crystal  symmetry  theory  mean Bader basin volume (Ca) [Å³]  mean Bader basin volume (Cu) [Å³]  mean Bader basin volume (Si) [Å³]
Cu₂Ca₆Si₇  C2/m  r2SCAN meta-GGA  14.3  15.7  28.1